Simulation summary

PBEsol on r2SCAN geometries run on o-phase Hf₀.₅Zr₀.₅O₂ with W(001) top and bottom electrodes and 6.0 added O per nm², W vacancy (in the electrode's outer plane that the polarization points towards; nearest its centre are O at 1.4 Å, W at 2.2 Å and O at 2.3 Å) in a stack (remark: atoms' shifts narrowly missed their lab check; one small model of the interface; the stack has a lower, rebuilt form; includes a wider rearrangement of the stack; atoms move off their sites) finished: initial-state contribution to the defect-induced W 4f binding-energy shift of an atom 3.5 Å from the defect's center = 0.05 eV, initial-state contribution to the defect-induced W 4f binding-energy shift of an atom 3.7 Å from the defect's center = -0.21 eV, initial-state contribution to the defect-induced Zr 3d binding-energy shift of an atom 3.8 Å from the defect's center = 0.10 eV, initial-state contribution to the defect-induced O 1s binding-energy shift of an atom 3.8 Å from the defect's center = 0.46 eV, initial-state contribution to the defect-induced O 1s binding-energy shift of an atom 3.9 Å from the defect's center = -0.33 eV
PBEsol on r2SCAN geometries run on a-HfO₂ between two W(110) contacts (6.2 extra O/nm²), N on O's site (1.3 Å outside the electrode's outer plane; nearest its centre are N at 0.0 Å, W at 2.0 Å and W at 2.1 Å) in a stack (remark: atoms' shifts narrowly missed their lab check; one small model of the interface; the stack has a lower, rebuilt form) finished: initial-state contribution to the defect-induced W 4f binding-energy shift of an atom 2.0 Å from the defect's center = -0.05 eV, initial-state contribution to the defect-induced W 4f binding-energy shift of an atom 2.1 Å from the defect's center = -0.05 eV, initial-state contribution to the defect-induced Hf 4f binding-energy shift of an atom 2.1 Å from the defect's center = -0.13 eV, initial-state contribution to the defect-induced W 4f binding-energy shift of an atom 2.2 Å from the defect's center = 0.18 eV, initial-state contribution to the defect-induced O 1s binding-energy shift of an atom 2.5 Å from the defect's center = 0.07 eV, defect-induced initial-state O 1s binding-energy shift averaged over 2 atoms 2.7 Å from the defect center = 0.06 eV